First-principles data

HSE06+BSE gives ordered Cd$_{0.25}$Mg$_{0.75}$S (Pmm2) a reflectivity at 589 nm of 16.04 % and a RI at 589 nm of 2.336.